DFT results

| Formula | Symmetry | Case | Functional | Remark | Total magnetic moment per atom [μB per atom] | experiment |
|---|---|---|---|---|---|---|
| MnNi | R-3m | on the lattice of RuNi | optB86b-vdW | - | 1.6 | - |
| Tl4V2O7 | P-3m1 | - | PBE+U | - | 0.0 | - |
| rhombohedral LiMnF3 | R-3, #148 | -1.5% biaxial strain parallel to (11-20), zero out-of-plane strain | r2SCAN | - | 0.0 | - |
| cubic perovskite lanthanum cobaltite | - | pressurized to 6 GPa | PBEsol | - | 0.3 | LaCoO3 (phase not stated): saturation moment per atom 0.14 μB (epitaxial film under tensile strain) |
| trigonal ordered Cd1.5Mg0.5CuO3 | P31m, #157 | - | r2SCAN | - | 0.2 | - |
| rhombohedral TiCrO3 | R3c, #161 | - | SCAN | doubtful | 0.4 | - |
| Mn2Ni3Au3 | P-4m2 | - | LDA (VWN) | - | 1.1 | - |
| monoclinic Li4CuCoO4 | P2/m, #10 | - | PBE | - | 0.2 | - |